(101) surface of α-cristobalite SiO2 with a single-silanol density of 4.9 nm⁻², C atom (in C4H8O; bonded to 2 H and 2 C; one of 2 alike) of reacted butanal (turned into C4H9O2 (with OH from the slab, on Si)), coverage 0.61 per nm²
functional: PBEsol ΔSCF on r²SCAN+rVV10 geometries
remark: not checked against measurements; other products may be lower
core-level C 1s binding-energy shift (relative to C bonded to 2 H and 2 C in gaseous butanal, a mean over 2 such atoms): -0.91 eV

fluorinated monoclinic HfO2(-111) surface (18.3 F/nm²), Mo atom (bonded to 6 F) of intact adsorbed MoF6, coverage 0.76 per nm²
functional: r²SCAN ΔSCF on r²SCAN+rVV10 geometries
remark: its lab check passed, but had no case like this; the surface is metastable, as it has a lower form; its calibration, in a metal, may not carry over; a bond of the surface opens; less sure, as electrons probably drifted into a level that the hole pulls down; functionals disagree widely; less sure for a transition metal in a compound
Mo 3d5/2 BE (vs. E_vac of the adsorbate-free surface, one-point calibration to experiment): 242.51 eV

H-covered Si(001)-2×1, band of the Si-B stretch of BH2 bonded to two Si (mixed with the wag of BH2 bonded to two Si; the higher in wavenumber of 2 such; one mode per cell) at the reacting site after the step BH3(g) + H* → BH2* + H2(g) (at a surface Si atom), 2.4 nm² cell
functional: rev-vdW-DF2
remark: not checked against measurements; other bonds also changed, which the equation doesn't show; the product may have lower forms
out-of-plane IR intensity per cell: 0.8 km/mol

Si on Hf's site near the interface of monoclinic HfO2(001) on amorphous SiO2, 0.4 Å into the monoclinic HfO2 from interface 2, at a site bonded to 7 O
functional: hybrid DFT (HSE06)
remark: one site in one model
integrated spin density in charge state +1: 1 Bohr magnetons
shortest bond distance from the Si atom, to a neighbouring O, charge state +1: 1.587 Å
q_IAO(Si), charge state +1: 1.76 e
Hirshfeld spin moment of the O atom carrying the most spin, charge state +1: 0.75 Bohr magnetons

the reaction Ru(acac)2(CO)2* → Ru(CH3C(O)CHC(CH2)O)(acac)(CO)2* + H* on Ru(10-15) precovered with 5.9 O per nm², 1.69 nm² cell, acac: acetylacetonate
functional: RPBE//rev-vdW-DF2
remark: the layer rearranges into a higher form than its reference, and a lower one may exist; the search may have missed a lower arrangement of the layer; it binds differently on the clean surface
ΔETS relative to the clean surface (gas-phase reference for both): 2.26 eV

Ir in place of one Al atom 4.3 Å below the Al/Rh-terminated RhAl(110) surface
functional: rev-vdW-DF2
height h of Ir above the top atoms of the bare surface: -4.28 Å
Δr(Ir) relative to the lattice site: 0.04 Å
shortest d(Ir–Rh): 2.61 Å
shortest d(Ir–Al): 2.94 Å
net Bader charge of Ir: -0.57 e
greatest distance moved by a host atom: 0.10 Å

ZrO2(-111) (monoclinic, hydroxylated, bridging OH at 4.5 nm⁻²), C atom (bonded to 2 H and 2 C; one of 4 alike) of intact adsorbed HexSH, coverage 0.75 per nm²
functional: HSE06 ΔSCF on r²SCAN+rVV10 geometries
remark: its lab check passed, but had no case like this; at best metastable, as a reacted form is lower
C 1s BE (vs. E_vac of the adsorbate-free surface, one-point calibration to experiment): 289.83 eV

O_i in a-In-Ga-Zn-O (In:Ga:Zn = 2:1:2), mean over sites
functional: DD-PBE0
remark: a learned potential made the glass; not checked against measurements; it may sooner change its charge at some sites; a lower hop is often missed
lowest single-hop barrier (charge -2, the spare oxide ion moves on): 0.60 eV